First-principles data

Si(100)-(2×1), with one H on each dimer atom, reaction Ge2H6 → GeH2(GeH3)* + H* (opening one of the surface's Si-Si bonds), 1.18 nm² cell
functional: ωB97M-V//r2SCAN+rVV10
remark: r2SCAN+rVV10 missed its lab check on barriers
reaction barrier from the adsorbed state: 2.64 eV
saddle-point energy relative to the isolated reactants: 2.14 eV

a-SiO₂ (4.1 Si-CH₃/nm²), reaction Mo(CO)6 → MoC6O6(CH3)* (in which the surface's Si-C bond parts, with what it took from the surface in brackets), surface cell area 1.45 nm²
functional: r2SCAN+rVV10
remark: this method missed its lab check on barriers; may include the release of crowding strain; one patch of a glass that a learned potential made; the slab may have a lower form
reaction barrier from the adsorbed state: 3.52 eV
saddle-point energy relative to the isolated reactants: 2.97 eV